Relaxed structures from a DFT study of Sc(N(CH3)2)3 adsorbed on Al/Sc-terminated Al3Sc(111) precovered with 3.4 N(CH3)2 per nm²

They can include metastable forms and reference structures, such as a clean host or a free molecule. Learned potentials proposed many of the starting structures, and made any amorphous part.

A slab (Al84C20H60N10Sc29), relaxed in rev-vdW-DF2 with the first 56 atoms held:
203
Lattice="15.3199 0 0 -7.66 13.2674 0 0 0 32.5" pbc="T T F"
Sc 0 0 6
Al 7.66 0 6
Al 2.736 0.948 6
Al 10.396 0.948 6
Sc 5.471 1.895 6
Al 13.131 1.895 6
Al 0.547 2.843 6
Al 8.207 2.843 6
Al 3.283 3.791 6
Sc 10.943 3.791 6
Al -1.641 4.738 6
Al 6.019 4.738 6
Sc 1.094 5.686 6
Al 8.754 5.686 6
Al -3.83 6.634 6
Al 3.83 6.634 6
Al -1.094 7.581 6
Sc 6.566 7.581 6
Al 1.641 8.529 6
Al 9.301 8.529 6
Sc -3.283 9.477 6
Al 4.377 9.477 6
Al -0.547 10.424 6
Al 7.113 10.424 6
Al -5.471 11.372 6
Sc 2.189 11.372 6
Al -2.736 12.32 6
Al 4.924 12.32 6
Al 6.019 0.316 8.364
Al 13.678 0.316 8.364
Al 1.094 1.264 8.364
Sc 8.754 1.264 8.364
Al 3.83 2.211 8.364
Al 11.49 2.211 8.364
Sc -1.094 3.159 8.364
Al 6.566 3.159 8.364
Al 1.641 4.107 8.364
Al 9.301 4.107 8.364
Sc 4.377 5.054 8.364
Al 12.037 5.054 8.364
Al -0.547 6.002 8.364
Al 7.113 6.002 8.364
Al 2.189 6.95 8.364
Sc 9.848 6.95 8.364
Al -2.736 7.897 8.364
Al 4.924 7.897 8.364
Sc 0 8.845 8.364
Al 7.66 8.845 8.364
Al -4.924 9.793 8.364
Al 2.736 9.793 8.364
Al -2.189 10.74 8.364
Sc 5.471 10.74 8.364
Al 0.547 11.688 8.364
Al 8.207 11.688 8.364
Sc -4.377 12.636 8.364
Al 3.283 12.636 8.364
Sc 3.283 8.235 10.605
Sc 12.069 0.641 10.684
Al -0.552 1.622 10.706
Al 9.849 2.52 10.732
Al 4.945 3.454 10.742
Al 12.638 3.471 10.708
Al 10.406 5.419 10.744
Al -1.679 9.177 10.717
Al 1.12 10.11 10.731
Al 6.533 12.002 10.732
Al -5.967 12.97 10.748
Al 4.387 0.657 10.802
Al 7.128 1.604 10.791
Sc 2.207 2.562 10.76
Sc 7.67 4.442 10.805
Al 0.041 4.466 10.751
Sc -2.164 6.335 10.765
Al 5.495 6.392 10.776
Al 8.199 7.264 10.838
Al -4.34 8.238 10.755
Sc 8.737 10.138 10.787
Al -3.827 11.1 10.788
Al 3.833 11.077 10.764
Sc -1.056 12.017 10.847
Al 1.644 12.997 10.815
Al 2.779 5.381 10.915
Al 0.546 7.291 10.902
Al 6.027 9.18 10.893
Al 9.435 8.449 12.944
Sc 15.284 0.015 12.996
Al 10.485 1.009 13.047
Al 0.409 2.786 13.008
Sc 10.975 3.783 12.999
Al -1.654 4.588 12.993
Al 5.817 4.769 12.982
Al 3.916 6.76 13.049
Al 4.306 9.54 13.043
Al -0.512 10.159 12.981
Al 8.335 2.78 13.147
Al 1.74 8.56 13.065
Al -5.502 11.51 13.13
Al -2.821 12.391 13.073
Al 2.701 0.943 13.183
Al 11.452 6.584 13.173
Sc 2.121 11.414 13.191
Al 4.923 12.323 13.206
Al 13.129 1.897 13.277
Al 7.749 0.086 13.398
Al 3.277 3.785 13.389
Al 8.811 5.592 13.41
Al -1.122 7.532 13.44
Sc -3.294 9.512 13.403
Al 6.994 10.525 13.35
Sc 5.493 1.904 13.459
Sc 1.103 5.672 13.513
Sc 6.745 7.655 13.578
N 0.864 12.372 14.928
N 2.393 4.499 15.04
N 7.896 6.274 15.035
N 7.062 9.466 15.033
N -0.291 6.727 15.065
H -0.858 11.105 15.153
H 0.782 3.105 15.35
H 6.438 4.707 15.271
H -1.747 5.162 15.318
H 9.14 9.911 15.306
H 10.029 0.555 15.428
H 3.979 5.883 15.429
N -3.477 9.81 15.448
N 5.643 1.719 15.523
H 9.468 7.65 15.465
H 1.047 8.349 15.48
H 5.02 8.957 15.45
H -3.552 11.916 15.617
H 3.674 0.979 15.808
H 7.651 2.349 15.797
H -3.47 7.721 15.811
C 8.183 9.973 15.849
C -0.048 11.558 15.751
C 1.631 3.558 15.888
C 7.124 5.336 15.865
C -1.136 5.86 15.913
C 5.888 9.45 15.925
C 1.826 12.977 15.876
C 3.337 5.166 15.962
C 8.869 6.877 15.963
C 0.375 7.652 16.004
H 8.019 11.031 16.137
H 5.564 10.472 16.211
C -3.579 11.016 16.245
H 2.578 12.235 16.211
H 2.262 2.736 16.266
H 0.492 10.737 16.258
C 4.563 1.271 16.388
C 6.772 2.032 16.378
H 7.799 4.658 16.419
H 9.567 6.113 16.363
C -3.491 8.676 16.357
H 3.992 4.428 16.465
H -1.828 6.456 16.535
H -0.534 12.179 16.529
H -0.512 5.258 16.597
H 6.515 5.885 16.611
H -0.367 8.253 16.567
H 2.786 5.721 16.745
H 0.976 7.086 16.739
H 8.968 0.085 16.777
H 1.218 4.089 16.764
H 8.347 7.333 16.822
H 8.287 9.393 16.782
H -4.524 11.04 16.834
H 6.127 8.894 16.851
H 4.874 0.402 17.006
H 7.063 1.156 16.995
H -4.395 8.684 17.005
H -2.615 8.699 17.043
H -2.749 11.085 16.982
H 4.264 2.069 17.101
H 6.523 2.843 17.097
H 11.573 5.606 18.535
H 9.558 4.189 18.732
H 10.588 7.023 18.979
H 8.559 5.582 19.223
C 11.183 6.184 19.401
C 9.247 4.798 19.608
H -3.275 6.628 19.924
H 8.664 4.137 20.271
N 10.393 5.361 20.298
H -1.756 5.224 21.002
C -1.468 5.24 22.066
H -0.764 4.396 22.228
H 7.776 5.023 22.222
Sc 10.798 4.979 22.243
H -0.893 6.173 22.243
N -2.631 5.142 22.927
H 7.405 3.476 23.031
C 7.921 4.452 23.152
N 9.333 4.294 23.449
H 7.389 4.997 23.959
C -2.248 5.14 24.326
H -1.604 4.273 24.585
H -1.68 6.054 24.599
H 9.058 2.571 24.668
C 9.527 3.577 24.695
H 10.598 3.432 24.909
H 12.184 5.101 24.978
H 9.08 4.113 25.559

A slab (Al84C14H42N7Sc28), relaxed in rev-vdW-DF2 with the first 56 atoms held:
175
Lattice="15.3199 0 0 -7.66 13.2674 0 0 0 27.5" pbc="T T F"
Sc 0 0 6
Al 7.66 0 6
Al 2.736 0.948 6
Al 10.396 0.948 6
Sc 5.471 1.895 6
Al 13.131 1.895 6
Al 0.547 2.843 6
Al 8.207 2.843 6
Al 3.283 3.791 6
Sc 10.943 3.791 6
Al -1.641 4.738 6
Al 6.019 4.738 6
Sc 1.094 5.686 6
Al 8.754 5.686 6
Al -3.83 6.634 6
Al 3.83 6.634 6
Al -1.094 7.581 6
Sc 6.566 7.581 6
Al 1.641 8.529 6
Al 9.301 8.529 6
Sc -3.283 9.477 6
Al 4.377 9.477 6
Al -0.547 10.424 6
Al 7.113 10.424 6
Al -5.471 11.372 6
Sc 2.189 11.372 6
Al -2.736 12.32 6
Al 4.924 12.32 6
Al 6.019 0.316 8.364
Al 13.678 0.316 8.364
Al 1.094 1.264 8.364
Sc 8.754 1.264 8.364
Al 3.83 2.211 8.364
Al 11.49 2.211 8.364
Sc -1.094 3.159 8.364
Al 6.566 3.159 8.364
Al 1.641 4.107 8.364
Al 9.301 4.107 8.364
Sc 4.377 5.054 8.364
Al 12.037 5.054 8.364
Al -0.547 6.002 8.364
Al 7.113 6.002 8.364
Al 2.189 6.95 8.364
Sc 9.848 6.95 8.364
Al -2.736 7.897 8.364
Al 4.924 7.897 8.364
Sc 0 8.845 8.364
Al 7.66 8.845 8.364
Al -4.924 9.793 8.364
Al 2.736 9.793 8.364
Al -2.189 10.74 8.364
Sc 5.471 10.74 8.364
Al 0.547 11.688 8.364
Al 8.207 11.688 8.364
Sc -4.377 12.636 8.364
Al 3.283 12.636 8.364
Sc 12.061 0.582 10.694
Al 7.15 1.532 10.745
Sc 7.683 4.349 10.687
Al 10.402 5.305 10.745
Al -4.368 8.202 10.679
Al 6.046 9.107 10.75
Al -1.582 9.153 10.746
Al 1.067 10.065 10.746
Sc 8.774 10.057 10.693
Al 3.842 11.029 10.692
Al -3.836 11.075 10.729
Al 1.637 12.942 10.723
Al 4.362 0.595 10.751
Al -0.528 1.542 10.76
Sc 2.197 2.516 10.819
Al 4.93 3.474 10.761
Al 12.581 3.483 10.804
Al 0.019 4.445 10.752
Al 2.752 5.347 10.804
Sc -2.191 6.304 10.752
Al 8.208 7.248 10.804
Al 0.562 7.253 10.815
Sc 3.307 8.179 10.814
Sc -1.098 11.996 10.764
Al 6.575 12 10.805
Al 9.867 2.499 10.87
Al 5.491 6.289 10.898
Al -6.021 12.95 10.882
Al 13.145 1.974 12.917
Al 8.77 5.734 12.919
Al 7.077 10.47 12.92
Al 10.356 0.822 13.004
Sc 5.486 1.853 13.033
Al 0.375 2.954 13.006
Al 11.376 6.772 12.96
Sc -3.258 9.507 12.992
Al 4.418 9.661 13.014
Al -5.408 11.315 13.037
Sc 2.158 11.36 13.006
Al 6.093 4.636 13.056
Al -1.101 7.672 13.138
Al 3.405 3.808 13.198
Al 1.587 8.603 13.156
Al -0.553 10.431 13.334
Al -2.771 12.336 13.265
Al 0.002 13.262 13.274
Al 8.206 2.692 13.393
Al -1.669 4.846 13.354
Al 3.911 6.565 13.413
Al 9.39 8.554 13.352
Al 4.838 12.325 13.369
Sc 15.282 0.007 13.521
Al 2.788 0.936 13.491
Sc 10.931 3.812 13.514
Sc 1.107 5.75 13.454
Sc 6.617 7.639 13.511
N 9.254 3.299 15.005
N 12.594 4.55 15.024
N 4.933 7.11 15.038
N 8.346 8.288 15.024
N 5.856 12.702 15.034
N 1.58 0.615 15.064
H 10.877 1.928 15.209
H 11.327 6.266 15.23
H 12.897 1.445 15.274
H 1.014 2.658 15.329
H 9.075 6.317 15.342
H 3.988 9.022 15.287
H 8.071 10.382 15.289
H 7.742 4.718 15.423
H 5.648 5.133 15.445
H 6.038 10.61 15.379
H -1.295 3.037 15.464
N 1.065 6.067 15.503
H -5.368 11.899 15.452
H -0.165 7.784 15.703
C 10.015 2.317 15.786
H 2.393 4.447 15.83
C 12.028 5.654 15.817
C 13.039 0.537 15.872
C 1.338 1.787 15.92
C 8.356 3.977 15.948
C 8.882 7.24 15.902
C 4.367 8.176 15.885
C 8.312 9.485 15.875
C 5.845 11.536 15.932
C -1.898 3.793 15.981
C 5.332 6.043 15.977
C -5.636 12.821 15.989
H 9.413 1.43 16.07
H -2.51 6.334 16.206
C 0.416 7.081 16.316
H 12.072 0.288 16.356
H 7.673 3.252 16.434
C 1.762 5.153 16.393
H 9.834 7.562 16.369
H 9.299 9.655 16.352
H 4.854 11.431 16.421
H 2.255 2.079 16.47
H -1.199 4.472 16.504
H 3.518 7.799 16.487
H 4.494 5.758 16.638
H 6.163 6.381 16.623
H 5.13 8.569 16.583
H -4.743 13.138 16.563
H 13.762 0.77 16.678
H 0.552 1.574 16.669
H 10.415 2.785 16.704
H 12.798 3.294 16.747
H 8.928 4.492 16.743
H 11.464 5.251 16.682
H 8.176 7.008 16.722
H 7.565 9.379 16.684
H 6.604 11.643 16.729
H -6.437 12.58 16.713
H 1.158 7.672 16.896
H 1.055 4.563 17.016
H 2.417 5.701 17.103
H -0.27 6.625 17.063
